At the HSE06 hybrid DFT level, Sn₂Te₃ in #166 shows a density of states within about 0.4 eV of the Fermi level of 0.390 states/eV per atom.
According to DFT (PBEsol), a neutral I vacancy (next to 1 I and 3 Sr) in SrI₄ in #2 (30 atoms per supercell) has a net spin moment of the cell of 1 μB and a largest spin moment on one atom of 0.399 μB.
At the DFT-LDA level, a (11-20)-oriented surface of Y₂CS in #194 (t_film = 5.5 Å) shows a calculated band gap of 0.20 eV.
At the MS0 level, MgCd₂SeTe₂ in #5 shows a calculated widest gap near the Fermi level of 0.832 eV and a calculated gap between filled and empty levels of 0.832 eV.
According to r2SCAN meta-GGA, a neutral Pb-on-S antisite in Pb6S2SeTe3 in C2/m (36-atom cell) has a mean outward shift of the defect site's first shell of neighbours of 0.132 Å and a largest shift of a host atom of 0.194 Å.
At the r2SCAN meta-GGA level, a (010)-oriented surface of magnesium telluride (MgTe) in #59 (t_film = 7.0 Å) shows an electron affinity of 3.15 eV.
At the HSE06 hybrid DFT level, a (101)-oriented surface of ordered W₁.₅Mo₀.₅Cr in #123 (t_film = 8.7 Å) shows a density of states within about 0.2 eV of the Fermi level of 0.609 states/eV per atom.
According to HSE06 hybrid DFT, a film, in (100) orientation, of SrMgAg (around 9 Å in thickness, indices relative to the ordered structure's axes, outermost Ag exchanged for Hg) (remark: doubtful) has a density of states within about 0.2 eV of the Fermi level of 0.694 states/eV per atom.
At the rev-vdW-DF2 level, Pt-site Ni (13-fold site) in Mg₅Pt₆Al in #71 (1-in-12 replacement) (remark: doubtful: it includes the strain energy of another functional's geometry) shows a substitution energy of 1.22 eV.
According to r2SCAN meta-GGA, N-site C (site 1 of 4) in Y₃Sc₅N₈ in #12 (1-in-16 replacement) has a substitution energy of 4.15 eV.
According to HSE06 hybrid DFT, Ta-site La in rhombohedral Ba₂BiTaO₆ (1-in-4 replacement) (remark: doubtful) has a net spin moment of the cell of 2 μB.
According to DFT (PBEsol), Cs₈S₂TeSe in #12 (remark: doubtful: it relaxed to a cell whose proportions differ from the given one's by over 8%) has a formation energy of -1.06 eV per atom.
At the HISS level, Cr substituting for Nb in NbAu2 in P6/mmm (1 in 9) shows a density of states within about 0.4 eV of the Fermi level of 0.272 states/eV per atom, a spin polarisation near the Fermi level of 0.93 %, a net spin moment of the cell of 4.185 μB and a largest spin moment on one atom of 4.116 μB.
According to r2SCAN+D3(BJ), YPd5Sn in P4/mmm has a formation energy of -0.72 eV per atom.
According to HSE06+D3(BJ), Mo-site Zn in zirconium(IV) molybdate (ZrMo₂O₈) in #164 (25% Zn-doped) has a calculated widest gap near the Fermi level of 1.159 eV, a calculated gap between filled and empty levels of 0.000 eV, a net spin moment of the cell of 4 μB and a largest spin moment on one atom of 1.527 μB.
According to r2SCAN meta-GGA, a (10-10)-oriented surface of Rh₂Au₃Zn₄ in #164 (t_film = 11.1 Å) has a work function of 4.69 eV.
According to HISS, a (100) film of Mg3Hf2TiN6 (about 13 Å thick (on the ordered crystal's own axes), with Zn for the outermost Mg) has a calculated smallest direct gap of 2.621 eV.
At the r2SCAN+SOC level, a (110)-oriented surface of Ti₃W₂Zn in #123 (t_film = 9.0 Å) (remark: doubtful: it includes the strain energy of another functional's geometry) shows a surface energy of 2.40 J/m².
At the PET-OMat-S (machine-learned potential) level, a (110)-oriented surface of Hf₄RhIn in #123 (t_film = 4.6 Å) shows a surface energy of 1.49 J/m².
At the vdW-DF-cx level, rock-salt SrO in Fm-3m shows a calculated widest gap near the Fermi level of 3.263 eV and a calculated gap between filled and empty levels of 3.263 eV. In experiments on it, the band gap is 6.0 eV.
According to DFT (PBEsol), TiCoAl in #107 has a density of states within about 0.2 eV of the Fermi level of 0.941 states/eV per atom, a mean Fermi velocity of 2.327 10⁵ m/s, a shear modulus (Hill average) of 75.50 GPa, a Young's modulus (Hill average) of 194.9 GPa, an elastic constant C11 of 261.1 GPa and an elastic constant C12 of 86.25 GPa.
According to r2SCAN+D3(BJ), In-site Cd (site 3 of 3) in In₃Ga₃Se₅Te in #156 (1-in-9 replacement) has a lattice constant a of 3.960 Å, a lattice constant c of 24.50 Å, a mean distance from the doped site to its 4 nearest neighbours of 2.656 Å and a change in volume per atom of -0.790 %.
At the DFT (PBEsol) level, Cd₂SiGeO₆ in #146 shows a calculated band gap of 2.01 eV.
According to vdW-DF-cx, In2SbAsS6Se2 in P1 has an electron effective mass of 0.41 electron masses.
At the HISS level, O-site N (site 1 of 3) in BaTiV₂O₈ in #12 (1-in-32 replacement) shows a calculated widest gap near the Fermi level of 2.843 eV, a calculated gap between filled and empty levels of 2.843 eV, a net spin moment of the cell of 1 μB and a largest spin moment on one atom of 0.690 μB.
According to DFT (PBEsol), U-site Lu (18-fold site) in UCo₄B in #191 (1-in-6 replacement) (remark: doubtful) has a lattice constant a of 4.795 Å, a lattice constant c of 6.851 Å, a mean distance from the doped site to its 18 nearest neighbours of 2.802 Å and a change in volume per atom of -0.168 %.
According to r2SCAN meta-GGA, a (11-20)-oriented surface of KRuTeO₆ in #149 (t_film = 7.8 Å) (remark: not the ground state) has a magnetic moment of 0.18 μB per atom.
According to r2SCAN+SOC, a neutral N vacancy (site 5 of 7) in InGa₇N₇As in #6 (relative to the pure elements, supercell of 32 atoms) (remark: doubtful: it includes the strain energy of another functional's geometry) has a formation energy of 3.50 eV.
According to DFT (PBEsol), a (100)-oriented surface of URu₂Si₂ in #139 (t_film = 4.1 Å) (remark: not the ground state) has a surface energy of 2.34 J/m².
According to DFT (PBEsol), Zn₃CdHg₄Te₈ in #8 has a volume of 32.1 Å³ per atom.
According to r2SCAN meta-GGA, Sb substituting for Si in ZnIn6SiN8 in P-42m (1 in 4) has a lattice constant a of 4.870 Å, a lattice constant c of 9.733 Å, a mean distance from the doped site to its 4 nearest neighbours of 2.030 Å and a change in volume per atom of 1.954 %.
At the r2SCAN meta-GGA level, a (010)-oriented surface of BaCaFeN₂ in #12 (t_film = 9.9 Å) (remark: not the ground state) shows a density of states within about 0.2 eV of the Fermi level of 0.144 states/eV per atom, a spin polarisation near the Fermi level of 86.97 % and a largest spin moment on one atom of 2.266 μB.